{"compound": "amorphous In-Ga-Zn oxide (In:Ga:Zn = 2:3:1)", "system": "O atom (bonded to 1 In and 3 Ga; to 3 Ga without the defect; 3.13 Å from the defect) at interstitial H (charge -1; as a hydroxyl; nearest metals Ga at 2.5 Å, Ga at 2.6 Å, Ga at 2.6 Å, In at 2.9 Å and In at 2.9 Å)", "method": "LAK on r2SCAN geometries", "remark": "such values missed their lab check; a learned potential made the glass; it may ionize in a larger cell; metals trap two of the electrons, and in HSE06 such forms are almost never as stable as charge +1", "NQCC C_Q for ¹⁷O [MHz]": 2.76}
{"compound": "amorphous InGaZnO4 with a low mass density of 4.75 g cm⁻³", "system": "O atom (bonded to 1 In, 1 Ga and 2 Zn; 2.41 Å from the defect) at interstitial H (charge -1; as H on metal; nearest metals In at 1.9 Å, Zn at 1.9 Å, In at 2.3 Å, Ga at 3.1 Å and In at 3.3 Å)", "method": "HSE06 on r2SCAN geometries", "remark": "such values missed their lab check; a learned potential made the glass; usually not the lowest form at this charge; includes a lasting rearrangement of the glass", "NQCC C_Q for ¹⁷O [MHz]": -2.68}
{"compound": "amorphous Ga2O3", "system": "O atom (bonded to 3 Ga; 3.52 Å from the defect) at interstitial H (charge +1; as a hydroxyl; nearest metals Ga at 2.4 Å, Ga at 2.5 Å, Ga at 2.7 Å, Ga at 3.1 Å and Ga at 3.3 Å)", "method": "HSE06 on r2SCAN geometries", "remark": "such values missed their lab check; a learned potential made the glass; includes a lasting rearrangement of the glass", "NQCC C_Q for ¹⁷O [MHz]": 5.41}
{"compound": "amorphous 4:2:3 indium-gallium-zinc oxide", "system": "O atom (bonded to 3 In and 1 Zn; 3.29 Å from the defect) at an O vacancy holding one H (charge -1; as H on metal; the missing O was bonded to 1 In, 1 Ga and 2 Zn; nearest metals Ga at 1.7 Å, Zn at 2.1 Å, In at 2.5 Å, Zn at 2.9 Å and Zn at 3.5 Å)", "method": "HSE06 on r2SCAN geometries", "remark": "such values missed their lab check; a learned potential made the glass; it may ionize in a larger cell; metals trap two of the electrons, and in HSE06 such forms are almost never as stable as charge +1", "NQCC C_Q for ¹⁷O [MHz]": -2.83}
{"compound": "amorphous 1:1:2 indium-gallium-zinc oxide", "system": "O atom (bonded to 1 In, 1 Ga and 2 Zn at 1.89 to 2.15 Å), undefected host, quenched structure no. 2", "method": "r2SCAN with semicore states", "remark": "such values missed their lab check; a learned potential made the glass", "NQCC C_Q for ¹⁷O [MHz]": 2.45}
{"compound": "amorphous In-Ga-Zn oxide (In:Ga:Zn = 2:2:1)", "system": "O atom (bonded to 2 In and 1 Ga at 1.83 to 2.22 Å), defect-free, quenched sample 3", "method": "LAK on r2SCAN geometries", "remark": "such values missed their lab check; a learned potential made the glass", "NQCC C_Q for ¹⁷O [MHz]": 3.61}
{"compound": "amorphous In-Ga-Zn oxide (In:Ga:Zn = 5:1:6)", "system": "O atom (bonded to 2 In and 2 Zn at 1.95 to 2.42 Å), defect-free, quenched sample 3", "method": "r2SCAN", "remark": "such values missed their lab check; a learned potential made the glass", "NQCC C_Q for ¹⁷O [MHz]": 2.72, "asymmetry parameter η of the electric field gradient tensor": 0.58}
{"compound": "amorphous 2:1:1 indium-gallium-zinc oxide", "system": "O atom (bonded to 2 In and 1 Ga; 3.05 Å from the defect) at interstitial H (charge +1; as a hydroxyl; nearest metals In at 2.7 Å, In at 2.7 Å, In at 2.8 Å, In at 3.2 Å and Ga at 3.4 Å)", "method": "HSE06 on r2SCAN geometries", "remark": "such values missed their lab check; a learned potential made the glass", "NQCC C_Q for ¹⁷O [MHz]": 4.29}
{"compound": "amorphous 5:1:3 indium-gallium-zinc oxide", "system": "O atom (bonded to 3 In; 3.87 Å from the defect) at an O vacancy holding two H (charge 0; as two H on metals; the missing O was bonded to 3 In and 1 Zn; nearest metals In at 2.0 Å, In at 2.5 Å, Zn at 2.5 Å, In at 2.7 Å and In at 2.8 Å)", "method": "r2SCAN", "remark": "such values missed their lab check; a learned potential made the glass; includes a lasting rearrangement of the glass", "NQCC C_Q for ¹⁷O [MHz]": 3.93, "asymmetry parameter η of the electric field gradient tensor": 0.76}
{"compound": "gallium zinc oxide (amorphous, 2 Ga per 1 Zn)", "system": "O atom (bonded to 2 Ga and 1 Zn; 3.20 Å from the defect) at an O vacancy holding two H (charge +2; as one H on metal and a hydroxyl; the missing O was bonded to 3 Ga; nearest metals Ga at 1.6 Å, Ga at 2.0 Å, Ga at 2.7 Å, Ga at 3.4 Å and Ga at 3.4 Å)", "method": "HSE06 on r2SCAN geometries", "remark": "such values missed their lab check; a learned potential made the glass; includes a lasting rearrangement of the glass", "NQCC C_Q for ¹⁷O [MHz]": 5.92}
{"compound": "amorphous In-Zn oxide (In:Zn = 1:3)", "system": "O atom (bonded to 1 In and 4 Zn; 2.92 Å from the defect) at an O vacancy holding one H (charge +1; as H on metal; the missing O was bonded to 2 In and 2 Zn; nearest metals Zn at 1.8 Å, In at 2.2 Å, In at 2.4 Å, Zn at 2.6 Å and Zn at 3.0 Å)", "method": "r2SCAN", "remark": "such values missed their lab check; a learned potential made the glass", "NQCC C_Q for ¹⁷O [MHz]": 2.29, "asymmetry parameter η of the electric field gradient tensor": 0.48}
{"compound": "indium gallium oxide (amorphous, 1 In per 5 Ga)", "system": "O atom (bonded to 3 Ga; 2.86 Å from the defect) at an O vacancy holding two H (charge +2; as one H on metal and a hydroxyl; the missing O was bonded to 3 Ga; nearest metals Ga at 2.0 Å, Ga at 2.2 Å, Ga at 2.6 Å, Ga at 3.2 Å and Ga at 3.4 Å)", "method": "LAK on r2SCAN geometries", "remark": "such values missed their lab check; a learned potential made the glass", "NQCC C_Q for ¹⁷O [MHz]": 3.94}
{"compound": "amorphous In-Ga-Zn oxide (In:Ga:Zn = 3:1:2)", "system": "O atom (bonded to 2 In and 1 Ga at 1.85 to 2.22 Å), defect-free, quenched sample 7", "method": "r2SCAN with semicore states", "remark": "such values missed their lab check; a learned potential made the glass", "NQCC C_Q for ¹⁷O [MHz]": 4.82}
{"compound": "amorphous In-Zn oxide (In:Zn = 5:1)", "system": "O atom (bonded to 4 In at 2.12 to 2.52 Å), defect-free, quenched sample 1", "method": "r2SCAN", "remark": "such values missed their lab check; a learned potential made the glass", "NQCC C_Q for ¹⁷O [MHz]": -1.98, "asymmetry parameter η of the electric field gradient tensor": 0.84}
{"compound": "indium zinc oxide (amorphous, 1 In per 1 Zn)", "system": "O atom (bonded to 4 Zn at 1.90 to 2.10 Å), undefected host, quenched structure no. 1", "method": "r2SCAN with semicore states", "remark": "such values missed their lab check; a learned potential made the glass", "NQCC C_Q for ¹⁷O [MHz]": -1.93}
{"compound": "In2O3 with an amorphous structure", "system": "O atom (bonded to 3 In at 2.03 to 2.22 Å), undefected host, quenched structure no. 1", "method": "r2SCAN", "remark": "such values missed their lab check; a learned potential made the glass", "NQCC C_Q for ¹⁷O [MHz]": 2.36, "asymmetry parameter η of the electric field gradient tensor": 0.70}